Simulation summary

crystal  symmetry  case  functional  remark  result  observed
Pr3Sm2Ge3  P63/mcm  (0001) surface  r2SCAN  -  surface energy 0.95 J m-2  -
OI-TiO2  Pbca  -  HSE06  -  calculated E<sub>gap</sub> 3.80 eV  band gap 3.0 eV (brookite)
rhombohedral CoBO<sub>3</sub>  R-3c, no. 167  -  r2SCAN+U  -  shear modulus G 162 GPa; Young modulus 397 GPa  -
tetragonal Ba<sub>16</sub>SrCu<sub>8</sub>Te<sub>7</sub>O<sub>48</sub>  P4/mmm, no. 123  -  r2SCAN+U  the magnetic order is undecided  largest site-resolved magnetic moment 0.72 Bohr magnetons; magnetisation μ<sub>0M</sub> 0.00 T; absolute spin polarisation at the Fermi level 0.00 %; energetic preference for ferromagnetism over the lowest-lying alternative ordering -23 meV per magnetic atom  -
Cs2Li4SrGe16Si8P24  P4/m  -  r2SCAN+rVV10  -  formation energy -0.27 eV/atom  -
cubic iron rhodium boride (Fe<sub>15</sub>Rh<sub>8</sub>B<sub>6</sub>)  Fm-3m, no. 225  -  r2SCAN  -  largest site-resolved magnetic moment 3.35 Bohr magnetons; magnetisation μ<sub>0M</sub> 1.63 T; absolute spin polarisation at the Fermi level 44 %; energetic preference for ferromagnetism over the lowest-lying alternative ordering 68 meV per magnetic atom  -
tetragonal BaMn<sub>4</sub>FeGe<sub>2</sub>Sb  P4/mmm, no. 123  -  r2SCAN  -  formation energy -0.34 eV/atom  -
monoclinic copper metaphosphate  C2/c, no. 15  (110) slab  r2SCAN+U+rVV10  -  ionization potential (IP) 7.47 eV  -